{"compound": "gaseous SrI2⁺", "system": "doublet, rearranged, cation of: strontium diiodide", "method": "ωB97X-D3(BJ)", "smallest Sr–I separation [Å]": 2.930, "I–Sr–I angle [degrees]": 66}